Computed values

## SrNiZrS3 (space group Cmcm)
r2SCAN results
B0: 80 GPa

## Ti₅Sn₃Si (space group P6₃/mcm)
r2SCAN results
B0: 121 GPa

## Mn(SO₂)₂(AsF₆)₂ (space group Fdd2)
r²SCAN+U results
B0: 12 GPa

## LaTiRh₂Al (space group I4̄m2)
r2SCAN results
B0: 117 GPa

## Y₃CoIn₃Ge₂ (space group P6̄2m)
r2SCAN results
B0: 81 GPa

## Ti4AlC2 (space group Cmcm)
r2SCAN results
B0: 169 GPa

## CuAgZn₆ (space group Pmm2)
r2SCAN results
B0: 108 GPa

## Co₂AsP (space group Pmn2₁)
r2SCAN results
B0: 180 GPa

## C₈H₅N₄NaO₄ (space group P1̄)
r²SCAN+rVV10 results
B0: 18 GPa

## HfNiAl₅ (space group P4/mmm)
r2SCAN results
B0: 120 GPa

## TaV₃W₄ (space group Pmmm)
r2SCAN results
B0: 256 GPa

## Hg₃FeO₂F₆ (space group R3̄m)
r²SCAN+U+rVV10 results
B0: 82 GPa